Y2ON [R-3m]
functional: r²SCAN
modulus of rigidity (G): 111 GPa
tensile modulus: 272 GPa
Poisson ratio: 0.22
volumetric mass density: 6.08 g/cm^3
bulk modulus under hydrostatic loading: 164 GPa
universal anisotropy factor A_U: 0.08